Simulation summary

Formula; Symmetry; Case; Functional; Result
Cd4S3Te; Amm2; +3% biaxial strain in the (010) plane; Stillinger-Weber (force field); "strain-induced change in total energy 16.58 meV per atom; ⟨σ_∥⟩ (tension positive) 3.184 GPa"
HfWN2; No. 187; -; PET-OMAD-S (machine-learned potential); bulk modulus K 291 GPa